- the gas-phase oxidative addition RhH(CO)3 + H2S → RhH2(SH)(CO)3: ωB97X-D3(BJ) entropy of activation at 298 K with respect to the free reactants (singlet channel, 1 bar standard state) -147.3 J/(mol K), ΔZPVE from the separated reactants to the singlet TS 4.0 kJ/mol